Simulation summary

Si0.5Ge0.5(100)-(2×1), with one H on each dimer atom versus amorphous SiO2 with 4.1 OH per nm², initial uptake of SiH4 with no inhibitor, partial pressure of the precursor: 10 Pa
functional: transition-state theory on HSE06-D3(BJ)//r²SCAN+rVV10 (no better than guessing on published processes)
remark: r2SCAN+rVV10 missed its lab check on sticking probabilities; first steps on ideal surfaces, not a film's selectivity; one patch of a glass that a learned potential made; the slab has a lower form; this approach missed its lab check on selectivity
log10 of the uptake rate on H-terminated SiGe over that on SiO2 (400 °C): -3.1
log10 of the uptake rate on H-terminated SiGe over that on SiO2 (500 °C): -2.5
log10 of the uptake rate on H-terminated SiGe over that on SiO2 (600 °C): -2.0